SnSSe (S-Sn-Se from the bottom) on GaSe bilayer with the GaSe layer on AbbA and the SnSSe layer on BaC sites, atomic planes listed from the bottom, A/B/C for anions, layers strained to share one in-plane unit cell by DFT-LDA (remark: not checked against measurements) => computed band-gap energy 0.37 eV
reaction Al(EtCp)I2* → Al(EtCp)I* + I* on Al-terminated Ni2Al3(10-11) by RPBE//rev-vdW-DF2 (remark: an adsorbate's ring lies on the surface, and has nearly left its metal) => E$_a$ from the adsorbed reactant 0.03 eV
gas-phase dissociative ionization e⁻ + MnCp(CO)2(CNMe) → MnCp(CO)2⁺ + CNMe + 2 e⁻, CNMe: methyl isocyanide by B2GP-PLYP-D3(BJ)//ωB97X-D3(BJ) (remark: this method's mean absolute error is over its lab check's limit; the double hybrid and the other functionals disagree; a ground state's spin is unsure) => thermochemical threshold at 0 K 10.19 eV
unpassivated InP(110) surface, etch step *In + *PH2 + HF(g) → *In-F + PH3(g) (HF turning PH2 into PH3; once the site has reacted with 2 HF), periodic slab with a lateral area of 1.47 nm² by r2SCAN+rVV10 (remark: the saddle covers only a later part of the step) => out-of-plane dipole change per cell at the transition state (relative to the surface before reaction, positive outwards) 0.11 e Å
AlP (F-43m, no. 216), fully relaxed (111)[11-2] shear deformation by r2SCAN meta-GGA => Al-P bond length (most elongated bond of this type) under a shear strain of 17.5% 2.388 angstrom, Al-P bond length (most elongated bond of this type) under a shear strain of 21% 2.395 angstrom, Al-P bond length (most elongated bond of this type) under a shear strain of 24.5% 2.402 angstrom, Al-P bond length (most elongated bond of this type) under a shear strain of 28% 2.411 angstrom, Al-P bond length (most elongated bond of this type) under a shear strain of 31.5% 2.420 angstrom, Al-P bond length (most elongated bond of this type) under a shear strain of 35% 2.430 angstrom
gaseous La(SiH3)Cl2, name: dichloro(silyl)lanthanum by binary-encounter-Bethe (BEB) theory on G0W0 levels//ωB97X-D3(BJ) (remark: not checked against measurements) => maximum total electron ionization cross section σ$_{max}$ 18.2 Å², electron energy at the peak of the ionisation cross section 60 eV
amorphous ternary oxide containing indium and gallium in a mole ratio of 3 to 1, O atom (bonded to 3 In; 3.32 Å from the defect) at an O vacancy holding two H (charge +2; as one H on metal and a hydroxyl; the missing O was bonded to 2 In and 2 Ga; nearest metals Ga at 1.8 Å, In at 2.4 Å, Ga at 2.4 Å, In at 2.4 Å and Ga at 3.4 Å) by r2SCAN meta-GGA (remark: not checked against measurements; a learned potential made the glass; without the cell's charged background, about 0.2 eV higher per unit of positive charge; with the core hole its sign may differ) => O 1s binding energy shift in the initial-state approximation, relative to the O mean in the pristine film -0.01 eV, O 1s BE shift (initial state only, same atom, defective minus pristine) 0.11 eV
BSG oxide with a 4:15 B-to-Si atomic ratio (simulation cell Si$_{30}$B$_8$O$_{72}$), one triplet O2 molecule by r2SCAN+rVV10 (remark: not checked against measurements; the glass is a bond-switching model; the search can miss sites where the gas takes an electron or reacts) => activation energy for permeation, from the gas phase to the top of the easiest path through the glass (median of 5 cells) 0.48 eV, E$_{perm}$ incl. ZPE (top of easiest path through the glass vs. free gas, median of 5 cells) 0.52 eV, median diffusion activation energy E$_D$ (5 cells, maximum along the most favourable pathway through the glass, measured from the most stable site) 0.77 eV, E$_{diff}$ incl. ZPE (top of easiest path through the glass vs. lowest site, median of 5 cells) 0.80 eV